- BaCdPb in P6_3/mmc: mBEEF atomic volume 36.2 Å³ per atom
- SiGe4C in I-4m2, at 3 gigapascals: HISS (remark: without LO-TO splitting) highest Γ-point phonon frequency 611 1/cm
- ordered Sn0.25Ge0.25Si0.5O2 in Immm: B3LYP atomic volume 9.4 Å³ per atom
- 2H-NbSe2 in P6_3/mmc, +1.5% equibiaxial strain in (0001): HSE06+D3(BJ) frequency of the lowest Γ-point optical mode (negative values denote imaginary frequencies) 22.39 1/cm
- BaAu2In in R-3m: LDA atomic volume 26.0 Å³ per atom
- SrPbO3 in I4/mcm: LDA maximum zone-centre vibrational frequency of the computational cell 633.4 1/cm
- LiHf2Ti in P4/mmm: PBEsol C13 43.26 GPa, C33 56.53 GPa, C44 43.67 GPa, Poisson's ratio (Voigt–Reuss–Hill average) 0.238, vL (polycrystal) 3.462 km s⁻¹, polycrystalline transverse sound velocity 2.031 km s⁻¹
- Cu5PdSn2 in I4/mmm: vdW-DF-cx DOS within ~0.4 eV of EF 0.324 states/eV per atom
- CdZn3O4 in R3m: r²SCAN+D3(BJ)-ATM electron effective mass 0.13 mₑ
- AgCuZnSiSe4 in I-4: HSE06 calculated bandgap 1.45 eV
- La2PtZnN in P4/mmm: r2SCAN calculated bandgap 0.00 eV
- Ga2Al4Sb3As3 in Pmm2: r2SCAN theoretical density 4.458 g/cc, mean nearest-neighbour (NN) spacing 2.544 Å, lattice parameter a 4.191 Å, b-axis lattice constant 4.192 Å, c-axis length 17.75 Å, ⟨d⟩ from the Sb site to its 4 NNs 2.632 Å